Calculations on NiBe7 [Fm-3m, No. 225] with DFT (r2SCAN) yield an atomic volume of 8.2 A^3/atom.

Calculations on HfZrOs2 [Amm2] with DFT (r2SCAN) yield an atomic volume of 17.9 A^3/atom.